At the r2SCAN+rVV10 level, the etch step PF3(g) → F (on 1 Si) + PF2 (on 1 N and 1 Si) (PF3 breaking its P-F bond) on clean β-Si$_{3}$N$_{4}$(0001) surface (1.50 nm² surface cell) (remark: the saddle covers only a later part of the step; the surface is metastable, as it has a lower form) shows a scissile F–P bond length in the transition structure of 1.64 Å.